Relaxed structures from a DFT study of the reaction (CH3)3CNH2* → CH3C(CH2)(CH3)NH2* + H* on Ru(0001) precovered with 1.3 cod per nm²

They can include metastable forms and reference structures, such as a clean host or a free molecule. Learned potentials proposed many of the starting structures, and made any amorphous part.

A slab (C16H24Ru100), relaxed in rev-vdW-DF2 with the first 50 atoms held:
140
Lattice="13.5531 0 0 -6.7765 11.7373 0 0 0 25" pbc="T T F"
Ru 0 1.565 6
Ru 2.711 1.565 6
Ru 5.421 1.565 6
Ru 8.132 1.565 6
Ru 10.842 1.565 6
Ru -1.355 3.912 6
Ru 1.355 3.912 6
Ru 4.066 3.912 6
Ru 6.777 3.912 6
Ru 9.487 3.912 6
Ru -2.711 6.26 6
Ru 0 6.26 6
Ru 2.711 6.26 6
Ru 5.421 6.26 6
Ru 8.132 6.26 6
Ru -4.066 8.607 6
Ru -1.355 8.607 6
Ru 1.355 8.607 6
Ru 4.066 8.607 6
Ru 6.776 8.607 6
Ru -5.421 10.955 6
Ru -2.711 10.955 6
Ru 0 10.955 6
Ru 2.711 10.955 6
Ru 5.421 10.955 6
Ru 1.355 0.782 8.138
Ru 4.066 0.782 8.138
Ru 6.777 0.782 8.138
Ru 9.487 0.782 8.138
Ru 12.198 0.782 8.138
Ru 0 3.13 8.138
Ru 2.711 3.13 8.138
Ru 5.421 3.13 8.138
Ru 8.132 3.13 8.138
Ru 10.843 3.13 8.138
Ru -1.355 5.477 8.138
Ru 1.355 5.477 8.138
Ru 4.066 5.477 8.138
Ru 6.777 5.477 8.138
Ru 9.487 5.477 8.138
Ru -2.711 7.825 8.138
Ru 0 7.825 8.138
Ru 2.711 7.825 8.138
Ru 5.421 7.825 8.138
Ru 8.132 7.825 8.138
Ru -4.066 10.172 8.138
Ru -1.355 10.172 8.138
Ru 1.355 10.172 8.138
Ru 4.066 10.172 8.138
Ru 6.777 10.172 8.138
Ru -0.005 1.552 10.27
Ru 2.712 1.565 10.28
Ru 5.419 1.563 10.267
Ru 8.129 1.571 10.275
Ru 10.839 1.558 10.26
Ru -1.357 3.923 10.261
Ru 1.357 3.934 10.261
Ru 4.057 3.921 10.283
Ru 6.782 3.908 10.27
Ru 9.48 3.91 10.265
Ru -2.706 6.261 10.268
Ru 0.018 6.251 10.271
Ru 2.69 6.251 10.261
Ru 5.421 6.255 10.275
Ru 8.128 6.258 10.27
Ru -4.073 8.604 10.27
Ru -1.363 8.611 10.263
Ru 1.353 8.607 10.26
Ru 4.081 8.612 10.27
Ru 6.779 8.626 10.27
Ru -5.438 10.949 10.27
Ru 0.001 10.944 10.276
Ru 5.434 10.947 10.274
Ru -2.697 10.961 10.269
Ru 2.693 10.959 10.261
Ru 4.108 0.806 12.329
Ru 6.771 0.771 12.338
Ru 9.463 0.799 12.328
Ru 12.168 0.845 12.32
Ru -0.053 3.145 12.341
Ru 5.436 3.123 12.331
Ru 8.137 3.132 12.336
Ru 10.821 3.108 12.317
Ru -1.429 5.47 12.325
Ru 4.135 5.462 12.325
Ru 6.77 5.455 12.334
Ru 9.498 5.487 12.331
Ru -2.707 7.808 12.319
Ru 2.715 7.828 12.334
Ru 8.176 7.754 12.329
Ru -1.359 10.162 12.329
Ru 1.359 10.205 12.32
Ru 4.037 10.186 12.348
Ru 1.334 0.772 12.361
Ru 2.757 3.13 12.369
Ru -0.03 7.836 12.373
Ru 5.468 7.803 12.358
Ru -4.033 10.13 12.36
Ru 1.372 5.473 12.821
Ru 6.779 10.174 12.819
H 1.634 0.591 14.209
H 0.13 2.959 14.168
H 2.434 3.005 14.238
H 0.28 7.94 14.248
H 2.542 7.955 14.182
H 5.216 8.034 14.237
H 4.029 9.995 14.203
H -3.96 10.379 14.183
C 0.544 4.056 14.314
C 2.142 6.86 14.329
C -5.123 10.179 14.315
C 5.179 10.184 14.332
C 1.99 4.065 14.403
C 0.692 6.866 14.398
C 5.915 8.935 14.411
C -5.861 11.424 14.386
H 11.517 0.44 14.934
H -1.406 4.615 14.948
H 4.085 6.251 14.953
H -4.659 8.206 14.955
C -0.373 4.725 15.326
C 3.053 6.185 15.344
C 8.301 9.058 15.333
C 5.32 11.322 15.33
C -0.071 6.215 15.547
C -0.002 0.015 15.562
C 2.716 4.708 15.581
C 6.853 8.605 15.568
H -1.02 6.755 15.686
H 6.841 7.515 15.728
H 0.027 1.1 15.75
H 3.647 4.152 15.772
H -0.337 4.172 16.286
H 3.042 6.752 16.297
H -4.776 9.365 16.286
H 4.836 11.043 16.288
H 2.088 4.59 16.482
H 0.513 6.362 16.473
H 6.443 9.061 16.486
H -6.367 11.272 16.467
